{"formula": "smirnite (Bi2O5Te)", "case": "interstitial bismuth, at the defect's most favorable μ limit", "xc": "r2SCAN+rVV10 with HSE06 band edges", "remark": "further charges may be stable", "formation energy with Fermi level at valence band top (charge +3) [eV]": -2.35, "formation energy with Fermi level at valence band top (charge +2) [eV]": 0.34, "formation energy with Fermi level at valence band top (charge +1) [eV]": 1.28}
{"formula": "magnesium titanium oxide Mg6TiO8", "sg": "Fm-3m, #225", "case": "magnesium-site aluminum, at the defect's most favorable μ limit", "xc": "r2SCAN with HSE06 band edges", "formation energy with Fermi level at valence band top (charge +1) [eV]": -3.29, "formation energy with Fermi level at valence band top (charge 0) [eV]": 1.37}
{"formula": "ordered ZnSe0.5S0.5", "sg": "P3m1, #156", "case": "zinc-site aluminum, growth environment in which the defect forms most readily, lattice site 1b (1/3, 2/3, 0.48)", "xc": "r2SCAN with HSE06 band edges", "formation energy with Fermi level at valence band top (charge +1) [eV]": -1.47, "formation energy with Fermi level at valence band top (charge 0) [eV]": 1.16}
{"formula": "2H-WS2", "sg": "P63/mmc", "case": "interstitial Li, in the growth that favours it most", "xc": "r2SCAN+rVV10 with HSE06 band edges", "formation energy with Fermi level at valence band top (charge +1) [eV]": -0.09, "formation energy with Fermi level at valence band top (charge 0) [eV]": 1.41}
{"formula": "strontium gallium oxide Sr5Ga6O14", "sg": "P21/c, #14", "case": "hydrogen interstitial, at the defect's most favorable μ limit", "xc": "r2SCAN with HSE06 band edges", "formation energy with Fermi level at valence band top (charge +1) [eV]": -1.77, "formation energy with Fermi level at valence band top (charge -1) [eV]": 5.50}
{"formula": "GaAl3As4", "sg": "P-43m", "case": "Si on Ga's site, in the growth that favours it most", "xc": "r2SCAN with HSE06 band edges", "formation energy with Fermi level at valence band top (charge +1) [eV]": -0.63, "formation energy with Fermi level at valence band top (charge 0) [eV]": 1.25, "formation energy with Fermi level at valence band top (charge -1) [eV]": 3.49}
{"formula": "ordered BaSe0.5S0.5", "sg": "R-3m, #166", "case": "vacancy on the sulfur sublattice, at the defect's most favorable μ limit", "xc": "r2SCAN+rVV10 with HSE06 band edges", "remark": "further charges may be stable", "formation energy with Fermi level at valence band top (charge +2) [eV]": -3.83, "formation energy with Fermi level at valence band top (charge +1) [eV]": -2.29, "formation energy with Fermi level at valence band top (charge 0) [eV]": 0.52}
{"formula": "zinc beryllium oxide Zn2BeO3", "sg": "Imm2, #44", "case": "beryllium-site aluminum, at the defect's most favorable μ limit", "xc": "r2SCAN with HSE06 band edges", "formation energy with Fermi level at valence band top (charge +1) [eV]": -2.60, "formation energy with Fermi level at valence band top (charge 0) [eV]": 0.92}